{"formula": "tetragonal Ba₂Bi", "sg": "No. 139", "xc": "r²SCAN+rVV10", "E_f [eV per atom]": -1.0}
{"formula": "cubic ordered Sr₀.₅Ca₀.₅Al₂", "sg": "No. 216", "xc": "DFT (r2SCAN)", "E_f [eV per atom]": -0.3}
{"formula": "tetragonal Sr₂FeMoO₆", "sg": "No. 87", "xc": "r²SCAN+U", "E_f [eV per atom]": -2.6}
{"formula": "La3GaO", "sg": "Pm-3m", "xc": "DFT (r2SCAN)", "E_f [eV per atom]": -1.5}
{"formula": "orthorhombic K₂Pd₂Sn", "sg": "No. 71", "xc": "r²SCAN+rVV10", "E_f [eV per atom]": -0.2}
{"formula": "BaTeO3", "sg": "P21/m", "xc": "B3LYP", "E_f [eV per atom]": -2.0}
{"formula": "NaCuO", "sg": "I4/mmm", "xc": "hybrid DFT (HSE06)", "E_f [eV per atom]": -1.0}
{"formula": "cubic Ca₄Ta₆O₁₉", "sg": "No. 197", "xc": "r²SCAN+rVV10", "E_f [eV per atom]": -3.2}
{"formula": "hexagonal Li₃Nb₇O₁₉", "sg": "No. 176", "xc": "r²SCANh", "E_f [eV per atom]": -2.8}
{"formula": "rhombohedral PbNb₂O₆", "sg": "No. 160", "xc": "DFT (r2SCAN)", "E_f [eV per atom]": -2.6}
{"formula": "triclinic SnVO(PO₄)", "sg": "No. 2", "xc": "r²SCAN+U", "E_f [eV per atom]": -2.3}
{"formula": "HfOS", "sg": "P213", "xc": "r²SCANh", "E_f [eV per atom]": -2.8}
{"formula": "orthorhombic Y₂SeO₆", "sg": "No. 19", "xc": "DFT (r2SCAN)", "E_f [eV per atom]": -2.5}
{"formula": "monoclinic Ba₈AgGa₂", "sg": "No. 12", "xc": "r²SCAN+rVV10", "E_f [eV per atom]": -0.2}
{"formula": "monoclinic LaSbS₃", "sg": "No. 14", "xc": "r²SCAN+rVV10", "E_f [eV per atom]": -1.4}
{"formula": "Sc2Ge2O7", "sg": "Fd-3m", "xc": "DFT (r2SCAN)", "E_f [eV per atom]": -2.8}
{"formula": "MgHgSe2", "sg": "Pmn21", "xc": "HSEsol", "E_f [eV per atom]": -0.9}
{"formula": "Zn2Fe3GaO8", "sg": "R-3m", "xc": "r²SCAN+U", "E_f [eV per atom]": -1.8}
{"formula": "hexagonal CsNdO₂", "sg": "No. 194", "xc": "DFT (r2SCAN)", "E_f [eV per atom]": -2.8}
{"formula": "tetragonal Y₃Co₂B₂N₃", "sg": "No. 139", "xc": "DFT (r2SCAN)", "E_f [eV per atom]": -1.3}
{"formula": "Sr3Nb5O15", "sg": "C2/m", "xc": "DFT (r2SCAN)", "E_f [eV per atom]": -3.1}
{"formula": "monoclinic GeTa₂O₆", "sg": "No. 15", "xc": "r²SCAN+rVV10", "E_f [eV per atom]": -2.7}
{"formula": "hexagonal TiVB₄", "sg": "No. 191", "xc": "DFT (r2SCAN)", "E_f [eV per atom]": -0.9}
{"formula": "orthorhombic Hf₅C₄N", "sg": "No. 71", "xc": "DFT (r2SCAN)", "E_f [eV per atom]": -1.3}
{"formula": "rhombohedral LiScSeS", "sg": "No. 160", "xc": "DFT (r2SCAN)", "E_f [eV per atom]": -1.9}
{"formula": "face-centered cubic Ir", "xc": "DFT (r2SCAN)", "E_f [eV per atom]": 0.0}
{"formula": "triclinic MgVO₃", "sg": "No. 2", "xc": "r²SCAN+U", "E_f [eV per atom]": -2.7}
{"formula": "Ca4Rh3", "sg": "C2/c", "xc": "DFT (r2SCAN)", "E_f [eV per atom]": -0.4}
{"formula": "orthorhombic BaTeO₄", "sg": "No. 60", "xc": "DFT (r2SCAN)", "E_f [eV per atom]": -2.0}
{"formula": "cubic AgTe₃", "sg": "No. 229", "xc": "r²SCAN+rVV10", "E_f [eV per atom]": 0.0}
{"formula": "SrNb5Se8", "sg": "C2/m", "xc": "DFT (r2SCAN)", "E_f [eV per atom]": -1.1}
{"formula": "rhombohedral Sc₃InS₆", "sg": "No. 146", "xc": "DFT (r2SCAN)", "E_f [eV per atom]": -1.8}